We ran LDA on a 6-layer stack of WS2 in AbA BcB AbA BcB CaC AbA stacking (sites labeled bottom to top, uppercase for anions and lowercase for cations) (remark: not checked against measurements; the LDA lacks long-range dispersion) and found that its interlayer binding energy Eb per interface is 12.09 meV Å⁻².